compound  space group  case  functional  remark  result  expt.
Si  C2/m  (010) surface, 7.7 Å film, hydrogen-capped  PBEsol  -  E_vac − E_CBM 3.26 eV  -
MoVTe4  Cm  -  r2SCAN+D3(BJ)  -  a-axis length 14.18 angstrom; length of lattice vector b 3.492 angstrom; cell parameter along the c axis 6.384 angstrom; ρ 7.400 g/cm³; mean NN distance 2.690 angstrom; lattice angle β of the conventional cell 111.0 degrees  -
monoclinic ordered Ta0.25Nb0.75As0.5P0.5  Cm  -  PBEsol  -  average volume per atom 16.3 A^3/atom  -
trigonal Pd2Ge  P31m  -  r2SCAN  -  a-axis length 6.666 angstrom; cell parameter along the c axis 3.520 angstrom  -
Ir4Al  I4/m  -  SevenNet-l3i5 (machine-learned potential)  -  enthalpy of formation -0.29 eV/atom  -
rhombohedral ordered In0.5Ga0.5P(11-20) slab  R-3m  8.0 Å film  HISS+SOC  -  theoretical direct band gap 1.682 eV  bulk In0.5Ga0.5P (alloy, F-43m): band gap = 1.98 eV
tetragonal Sc2CoSi2(100) slab  P4/mbm  12.2 Å film  r2SCAN  -  mean NN distance 2.452 angstrom; distance between the top and bottom atomic planes of the slab 11.27 angstrom; shortest interatomic distance 2.214 angstrom  -
cubic MnN  Fm-3m  Br_N defect, 1 in 16  PBEsol  not the ground state  substitutional energy 4.68 eV  -
In8Sn3  C2/m  -  MACE-MPA-0 (machine-learned potential)  doubtful: it relaxed to a cell whose proportions differ from the given one's by over 8%  enthalpy of formation 0.01 eV/atom  -
tetragonal V3Rh2(101) slab  I4/mmm  8.6 Å film  PBEsol  -  surface energy 3.06 J/m²  -
orthorhombic SrMg2In6(100) slab  Immm  4.4 Å film  PBEsol  -  surface energy 0.62 J/m²  -
monoclinic ordered BeHg0.5Zn0.5Se2  Cm  -  HSE06  -  theoretical band gap 2.06 eV  -
tetragonal PdAg4Zn5(101) slab  P4/mmm  12.1 Å film  HSE06  -  theoretical band gap 0.00 eV  -
tetragonal TaZn3  P4/mmm  Al_Zn defect (next to 4 Ta and 8 Zn), 1 in 24  BEEF-vdW  doubtful: it includes the strain energy of another functional's geometry  substitutional energy 0.03 eV  -
trigonal Ti4CP2N  P-3m1  -  r2SCAN  -  D(E) averaged from about 0.2 eV below to about 0.2 eV above EF 0.428 states/eV per atom  -
rock-salt ZnO  Fm-3m  Nb_Zn defect, 1 in 16  r2SCAN  -  substitutional energy 1.25 eV  -
orthorhombic ordered Hf0.5Zr1.5N  Cmmm  Nb_Hf defect, 1 in 4  r2SCAN  -  D(E) averaged from about 0.4 eV below to about 0.4 eV above EF 0.432 states/eV per atom  -
trigonal NaSrRhF6  P312  -  HSE06  -  theoretical widest band gap in the vicinity of the Fermi level 4.685 eV; theoretical energy gap between occupied and unoccupied states 4.685 eV  -
FeCo2Ni2  R3m  (11-20) surface, 4.9 Å film  MACE-MPA-0 (machine-learned potential)  -  surface energy 2.43 J/m²  -
trigonal Rh3NiAl6(11-20) slab  P3m1  8.2 Å film  HSE06  -  E_vac − EF 4.63 eV  -
Mg2BeRh5B2  P4/mbm  Ga substituting for B, 1 in 8  r2SCAN  -  D(E) averaged from about 0.4 eV below to about 0.4 eV above EF 0.321 states/eV per atom  -
hexagonal LiAuC2(11-20) slab  P-6m2  5.6 Å film  HSE06  -  mean NN distance 1.664 angstrom; distance between the top and bottom atomic planes of the slab 3.949 angstrom; shortest interatomic distance 1.235 angstrom  -
hexagonal LaPt3Al2  P6/mmm  neutral Vac_Al defect, 36-atom cell  r2SCAN  -  D(E) averaged from about 0.4 eV below to about 0.4 eV above EF 0.369 states/eV per atom  -
monoclinic Li3HTeO4  P2_1/m  Cu_Li defect (site 1 of 2), 1 in 12  r2SCAN+SOC  doubtful: it includes the strain energy of another functional's geometry  substitutional energy 3.39 eV  -